Cd₂Pb₂Se₃Te (No. 156) was studied in HSE06+BSE, where its median photon energy of the optical transitions equals 3.918 eV.
La₂FeIr₄Ga₃ intermetallic (No. 115) was studied in PET-OMat-S (machine-learned potential) (remark: not the ground state), where its lowest zone-centre optic mode frequency (negative when imaginary) equals 44.29 1/cm.
RuAl₂ intermetallic (No. 70) (+3.6% uniaxial strain along [010]) was studied in HSE06, where its longest Ru–neighbour distance in the first coordination sphere equals 2.727 Å and its ⟨ε⊥⟩ equals -0.579 %.
WRu6 (Immm) was studied in PET-OMAD-S (machine-learned potential), where its bulk modulus K equals 311 GPa.
Within mBJ, LuScCu₂O₂Se₂ (No. 99) (-1.5% uniaxial strain along [110]) is found to have an onset energy of strong light absorption (abs. coeff. 10/μm) of 2.425 eV, a reflectance at 589 nm of 26.51 %, a n(589 nm) of 3.123, an extinction coefficient at 589 nm of 0.011, a n(193 nm) of 2.560 and an extinction coefficient at 193 nm of 1.828.
TiPt₂SSe₅ (No. 156) (+3% biaxial strain in the (0001) plane, other dimensions held) was studied in GFN1-xTB (tight binding) (remark: doubtful: it relaxed to a cell whose proportions differ from the given one's by over 8%), where its electronic density of states near the Fermi level (within about 0.2 eV) equals 1.249 states/eV per atom, its strain-induced change in total energy equals 15.19 meV atom⁻¹ and its mean in-plane normal stress in the tension-positive convention equals 4.159 GPa.
Within PBE0, NaHSe (No. 11) is found to have a lowest zone-centre optic mode frequency (negative when imaginary) of 52.76 1/cm.
Within HSE06, Sc₄Hf₂TlIn intermetallic (No. 123) (+0.75% biaxial strain in the (001) plane) is found to have an average volume per atom of 23.2 Å3/atom.
Within r²SCAN+rVV10, PtGe₂O₄ (No. 14) is found to have a theoretical lowest direct band-gap energy E_dir of 1.110 eV.
SrCu₃Si₄O₁₂ (No. 204) was studied in MACE-MPA-0 (machine-learned potential), where its average volume per atom equals 8.9 Å3/atom.
Within PBEsol, Tl₂NbO₃F (No. 107) (remark: without LO-TO splitting) is found to have a highest Γ-point phonon frequency of 763 1/cm.
strontium zinc antimonide (SrZn₂Sb₂) (No. 164) (+1.2% uniaxial strain along [1-100]) was studied in r2SCAN, where its electronic density of states near the Fermi level (within about 0.2 eV) equals 0.027 states/eV per atom, its strain-induced change in total energy equals 0.740 meV atom⁻¹ and its stress along the uniaxial loading direction (positive for tension) equals 1.009 GPa.
Within HSE06, HfSn₃S₆Se₂ (No. 156) is found to have a theoretical lowest direct band-gap energy E_dir of 1.648 eV and a median photon energy of the optical transitions of 5.947 eV.
tantalum niobium arsenide (TaNbAs₂) (No. 44) was studied in vdW-DF2, where its E_form equals -0.35 eV atom⁻¹.
Within LDA, cesium palladium telluride (Cs₂PdTe₂) (No. 71) (remark: doubtful: it includes the strain energy of another functional's geometry) is found to have an E_form of -0.85 eV atom⁻¹.
Sr2Cu2SiGe3 (Amm2) was studied in PBEsol, where its bulk modulus K equals 72 GPa.
Within r2SCAN, Cu₄AlGa₂BS₈ (No. 5) (-1.5% biaxial strain in the (001) plane) is found to have a mean in-plane normal stress in the tension-positive convention of -2.750 GPa.
Ba₂MgS₂Br₂ (No. 139) was studied in r2SCAN, where its E_form equals -2.30 eV atom⁻¹.
potassium gold cadmium sulfide (KAuCdS₂) (No. 13) (+1% uniaxial strain along [100], other dimensions held) was studied in HSE06, where its theoretical lowest direct band-gap energy E_dir equals 3.451 eV, its hole effective mass (harmonic mean over directions) equals 0.929 m0, its strain-induced change in total energy equals 0.123 meV atom⁻¹ and its stress along the uniaxial loading direction (positive for tension) equals 0.317 GPa.
Within rVV10+SOC, LaIBr (P21/m) is found to have an electronic density of states near the Fermi level (within about 0.2 eV) of 0.757 states/eV per atom.
Within MACE-MPA-0 (machine-learned potential), niobium selenide (NbSe) (No. 63) is found to have an average volume per atom of 17.6 Å3/atom.
Within r2SCAN, K₄Li₂AlGaP₄ (No. 23) is found to have a theoretical VBM–CBM gap of 2.00 eV.
Within r²SCAN+D3(BJ), 1T-NbS₂ is found to have an average volume per atom of 19.3 Å3/atom.
Within HSE03, hafnium titanium oxide (HfTi₃O₈) (No. 12) is found to have a theoretical VBM–CBM gap of 3.13 eV.
Within PBEsol, Pb₂Ge₃C (No. 8) (at 4 GPa) is found to have an electronic density of states near the Fermi level (within about 0.2 eV) of 0.132 states/eV per atom.
TiCuSiP (No. 129) was studied in MACE-MPA-0 (machine-learned potential), where its shear modulus (VRH average) equals 77.37 GPa, its polycrystalline Young's modulus (Hill) equals 191.0 GPa, its elastic stiffness c11 equals 206.3 GPa, its elastic stiffness c12 equals 87.22 GPa, its elastic stiffness c13 equals 66.98 GPa and its elastic stiffness c33 equals 222.3 GPa.
Within PBEsol, cesium ruthenium oxide (Cs₃RuO₄) (No. 139) is found to have an average volume per atom of 22.0 Å3/atom.
yttrium iridium boride (Y₂Ir₆B) (No. 225) (+1% biaxial strain in the (001) plane) was studied in HSE06, where its average volume per atom equals 15.3 Å3/atom.
Within TM, As2STe2 (R-3m) (remark: doubtful: it includes the strain energy of another functional's geometry) is found to have an E_form of -0.07 eV atom⁻¹.
HfRh₆Ga intermetallic (No. 123) was studied in PET-OMat-S (machine-learned potential), where its bulk modulus K equals 207 GPa.
ZnAl2ZrN4 (Pm) was studied in r2SCAN, where its average of the 4 shortest interatomic distances from the Zr site equals 2.056 Å.
C9H7P3 (P-1) (+2% biaxial strain in the (001) plane) was studied in HSE06+D3, where its longest P–neighbour distance in the first coordination sphere equals 1.823 Å and its perpendicular strain ε⊥ along the (001) normal equals -1.741 %.